DFT results

We ran revTPSS on cubic SnRuGe [F-43m] and found that its V/N is 19 Å³ per atom. We ran rev-vdW-DF2 on rhombohedral ZrS2 (zirconium disulphide) [R-3m] ((0001) plane strained biaxially by +3%) and found that its V/N is 24 Å³ per atom. We ran r2SCAN+rVV10 on Sc6Al2CN [Fm-3m] (+2.4% uniaxial strain along [111]) and found that its V/N is 18 Å³ per atom. When V2MnOs2 [I4mm] is calculated with HSE06, the V/N is 13 Å³ per atom.